Compound & Symmetry & System & Method & Remark & Result \\
\hline
AlSb & F4̄3m, #216 & cleavage along the (110) plane, separated between two adjacent mixed Al–Sb layers, originally 2.18 Å apart & r2SCAN & on a k-mesh that may miss the band edges & theoretical band-gap energy at an unrelaxed cleavage opening of 0.15 Å 1.50 eV; theoretical band-gap energy at an unrelaxed cleavage opening of 0.3 Å 1.46 eV; theoretical band-gap energy at an unrelaxed cleavage opening of 0.45 Å 1.41 eV; theoretical band-gap energy at an unrelaxed cleavage opening of 0.6 Å 1.36 eV; theoretical band-gap energy at an unrelaxed cleavage opening of 0.7 Å 1.32 eV; theoretical band-gap energy at an unrelaxed cleavage opening of 0.8 Å 1.27 eV \\
InP & F4̄3m, #216 & ordered alloy with C substituting for 1 of 8 In atoms, cell formula In₇CP₈, SG R3m, charge 0, tensile axis [111], other σij = 0 & HSE06 on r2SCAN geometries & the cell distorts with no load, and only one orientation of that was followed; on a coarse k-mesh that may miss the band edges & band gap at the r2SCAN peak stress (highest occupied to lowest unoccupied level, zero if the solute adds carriers) 0.00 eV \\
TiO₂ & P4₂/mnm, #136 & rutile type, shear system (001)[010], other stress components held at zero & HSE06 on r2SCAN geometries & past the first instability in r2SCAN; on a coarse k-mesh that may miss the band edges & band gap at the r2SCAN maximum stress 2.16 eV \\
Si & P6₃/mmc, #194 & cleavage along the (101̄0) plane, lonsdaleite-type (2H) structure, cleaved between planes 2.21 Å apart & r2SCAN & on a k-mesh that may miss the band edges & theoretical band-gap energy at an unrelaxed cleavage opening of 0.15 Å 0.55 eV; theoretical band-gap energy at an unrelaxed cleavage opening of 0.3 Å 0.42 eV; theoretical band-gap energy at an unrelaxed cleavage opening of 0.45 Å 0.25 eV; theoretical band-gap energy at an unrelaxed cleavage opening of 0.6 Å 0.06 eV; theoretical band-gap energy at an unrelaxed cleavage opening of 0.8 Å 0.00 eV; theoretical band-gap energy at an unrelaxed cleavage opening of 1.05 Å 0.00 eV \\
CdSe & F4̄3m, #216 & cleavage along the (110) plane, separated between two adjacent mixed Cd–Se layers, originally 2.17 Å apart & r2SCAN & on a k-mesh that may miss the band edges & theoretical band gap at large rigid separation 1.09 eV \\
PbSe & Fm3̄m, #225 & cleavage along the (100) plane, separated between two adjacent mixed Pb–Se layers, originally 3.09 Å apart & r2SCAN & on a k-mesh that may miss the band edges & theoretical band-gap energy at an unrelaxed cleavage opening of 0.15 Å 1.04 eV; theoretical band-gap energy at an unrelaxed cleavage opening of 0.3 Å 1.03 eV; theoretical band-gap energy at an unrelaxed cleavage opening of 0.45 Å 1.03 eV; theoretical band-gap energy at an unrelaxed cleavage opening of 0.6 Å 1.02 eV; theoretical band-gap energy at an unrelaxed cleavage opening of 0.8 Å 1.02 eV; theoretical band-gap energy at an unrelaxed cleavage opening of 1.05 Å 1.01 eV \\
Al₂O₃ & R3̄c, #167 & brittle cleavage on a (011̄2) plane containing an interstitial hydrogen layer, corundum-type structure, 2.05 H per nm² or 1 per 2 primitive cells of the plane, neutral cell, cut between atomic planes 1.35 Å apart, with O outermost on both sides & r2SCAN & on a k-mesh that may miss the band edges & theoretical band-gap energy at an unrelaxed cleavage opening of 0.25 Å 3.03 eV; theoretical band-gap energy at an unrelaxed cleavage opening of 0.4 Å 2.89 eV; theoretical band-gap energy at an unrelaxed cleavage opening of 0.45 Å 2.84 eV; theoretical band-gap energy at an unrelaxed cleavage opening of 0.65 Å 2.65 eV; theoretical band-gap energy at an unrelaxed cleavage opening of 0.9 Å 2.44 eV; theoretical band-gap energy at an unrelaxed cleavage opening of 1.4 Å 2.18 eV \\
AlN & F4̄3m, #216 & sheared along [11̄0] on (111), cell otherwise free to relax & r2SCAN & on a k-mesh that may miss the band edges & theoretical bandgap under a shear strain of 33.2% 3.29 eV; theoretical bandgap under a shear strain of 35% 3.28 eV \\
SiC & F-43m & in tension along [221], other stresses relaxed & HSE06 on r2SCAN geometries & on a coarse k-mesh that may miss the band edges & band gap at the r2SCAN maximum stress 1.44 eV \\
InAs & F4̄3m, #216 & (100) biaxial tension, equal in-plane strains, zero out-of-plane normal stress & r2SCAN & on a k-mesh that may miss the band edges & theoretical bandgap under a biaxial strain of 10% 0.10 eV; theoretical bandgap under a biaxial strain of 12% 0.01 eV; theoretical bandgap under a biaxial strain of 14% 0.07 eV; theoretical bandgap under a biaxial strain of 16% 0.00 eV; theoretical bandgap under a biaxial strain of 18% 0.00 eV; theoretical bandgap under a biaxial strain of 20% 0.00 eV \\